Simulation summary

When the (101) twin boundary in monoclinic HfO<sub>2</sub> with F substituted on an O site (charge state +1, one solute atom per 0.82 nm²) is calculated with HSE06 (remark: not checked against measurements; no finite-size charge correction), the lowest segregation energy, referenced to a substitutional site in bulk HfO<sub>2</sub> (negative values favour segregation) is -0.19 eV.